Computed values

C12H2F8N2 in P21/c, no. 14
functional: r²SCAN+rVV10
heat of formation: -0.54 eV atom⁻¹

SrCa2Mg2 in P21/m, no. 11
functional: r²SCAN
heat of formation: -0.03 eV atom⁻¹

Tl2InPuCl6 in P21/c, no. 14
functional: r²SCAN+U
heat of formation: -1.64 eV atom⁻¹

Cs2TlLaO4 in I-4, no. 82
functional: r²SCAN+rVV10
heat of formation: -1.94 eV atom⁻¹

Sr2AlNbO6 in Fm-3m
functional: r²SCAN
heat of formation: -3.29 eV atom⁻¹

CsBeUSe3 in Cmcm
functional: r²SCAN+rVV10
heat of formation: -1.34 eV atom⁻¹

LaY(AsO4)2 in I-4, no. 82
functional: r²SCAN
heat of formation: -2.59 eV atom⁻¹

CoPSe in P21/c
functional: r²SCAN
heat of formation: -0.47 eV atom⁻¹